Calculated properties

DFT-PBEsol run on Co₂PtNi [I4/mmm, no. 139] finished: heat of formation = -0.05 eV per atom
DFT (r2SCAN) run on Ti₈Co₇Ir [I4/mmm, no. 139] finished: heat of formation = -0.51 eV per atom
PET-OMAD-S (machine-learned potential) run on SrCaIr₄In₄ [Cmmm, no. 65] finished: heat of formation = -0.25 eV per atom
DFT-PBEsol run on B₂Si₂Ge₂AsP [P-4, no. 81] finished: heat of formation = -0.03 eV per atom
SevenNet-0 (machine-learned potential) run on Ca₆PdAu₅ [Cmmm, no. 65] finished: heat of formation = -0.80 eV per atom
DFT (r2SCAN) run on Cs4KCuBi2 [R-3m] finished: heat of formation = -0.39 eV per atom
hybrid DFT (HSE06) run on Mg₃ZnIn [C2/m, no. 12] (remark: doubtful: it includes the strain energy of another functional's geometry) finished: heat of formation = -0.06 eV per atom
SOGGA run on FeNb₂S₆ [C2/m, no. 12] (remark: doubtful: it includes the strain energy of another functional's geometry) finished: heat of formation = -0.84 eV per atom
DFT (LDA) run on K₂In₃ [I4/mmm, no. 139] (remark: doubtful: it includes the strain energy of another functional's geometry) finished: heat of formation = -0.17 eV per atom
hybrid DFT (HSE06) run on Ba₆ScPbO₂ [Fm-3m, no. 225] (remark: doubtful: it includes the strain energy of another functional's geometry) finished: heat of formation = -1.04 eV per atom
DFT-PBEsol run on ordered Hf₂.₅Ti₁.₅Ru [P1, no. 1] finished: heat of formation = -0.26 eV per atom
DFT (r2SCAN) run on LaZnAsN [P6₃mc, no. 186] finished: heat of formation = -0.87 eV per atom
hybrid DFT (HSE06) run on Ta₈Pd [I4/mmm, no. 139] (remark: doubtful: it includes the strain energy of another functional's geometry) finished: heat of formation = -0.13 eV per atom
DFT-PBEsol run on Cs₂CaZn₂Se₂S₂ [C2/m, no. 12] finished: heat of formation = -1.24 eV per atom
DFT-PBEsol run on Ag₂Nb₂Se₅S [Amm2, no. 38] finished: heat of formation = -0.61 eV per atom
DFT-PBEsol run on Sr6SiSn2 [P-62m] finished: heat of formation = -0.54 eV per atom
OFR2 run on La₂YLuO₆ [R3, no. 146] finished: heat of formation = -3.57 eV per atom
DFT (r2SCAN) run on Cs₃TaS₂Se₂ [Fmm2, no. 42] finished: heat of formation = -1.44 eV per atom
DFT-PBEsol run on YCuSTe [P21/c] finished: heat of formation = -1.22 eV per atom
GAM run on MnNiSe₃S [Cm, no. 8] (remark: doubtful: it includes the strain energy of another functional's geometry) finished: heat of formation = 0.02 eV per atom
r2SCAN+rVV10 run on Pb₆S₅Te [P2/m, no. 10] finished: heat of formation = -0.67 eV per atom
DFT-PBEsol run on KLi₂AsBr₆ [R-3, no. 148] finished: heat of formation = -1.30 eV per atom
hybrid DFT (HSE06) run on Zn₂SnAs₃ [Cc, no. 9] (remark: doubtful: it includes the strain energy of another functional's geometry) finished: heat of formation = -0.15 eV per atom
mBEEF run on K2AuI5 [C2/m] (remark: doubtful: it includes the strain energy of another functional's geometry) finished: heat of formation = -1.02 eV per atom